Computed values

With transition-state theory on rev-vdW-DF2//r2SCAN+rVV10, we obtain for the reaction O-H* + Si2Cl6 → O-Si(SiCl3)Cl2* + HCl on amorphous SiO2 with 4.1 OH/nm² (in-plane cell area 1.45 nm², pressure of the gas 10 Pa) (remark: this method missed its lab check on sticking probabilities; one patch of a glass that a learned potential made; the saddle may be that of another motion; the slab has a lower form) a log10 of the net rate per site in s⁻¹, ignoring competing reactions (150 °C) of -3.8, a log10 of the net rate per site in s⁻¹, ignoring competing reactions (250 °C) of -3.4, a log10 of the net rate per site in s⁻¹, ignoring competing reactions (350 °C) of -3.1 and a log10 of the net rate per site in s⁻¹, ignoring competing reactions (450 °C) of -2.9.